DFT results

CdHg5O6 (cadmium mercury oxide) [P-1] by r2SCAN+D3(BJ) → energy relative to the composition-weighted average of HgO and CdO in their C2/c forms 17.69 meV atom⁻¹